DFT results

KLi5Nb6O12 in R-3m by DFT-r2SCAN -> formation energy per atom -2.55 eV/atom
Sc3B5O12 in #53 by DFT-r2SCAN -> formation energy per atom -3.10 eV/atom
AlHg7Cu16LaSi7Te32 in #111 by HSEsol -> formation energy per atom -0.26 eV/atom
intermetallic Ti7Al13 in #123 by DFT-r2SCAN -> formation energy per atom -0.41 eV/atom
yttrium bismuth oxide (Y3BiO7) in #2 by DFT-r2SCAN -> formation energy per atom -3.00 eV/atom
BaSr2IF5 in P4/nmm by DFT-r2SCAN -> formation energy per atom -3.85 eV/atom
Zn3Rh3Ni2CoFe in #160 by DFT-r2SCAN -> formation energy per atom -0.26 eV/atom
ZrHf2C2N in #194 by DFT-r2SCAN -> formation energy per atom -1.36 eV/atom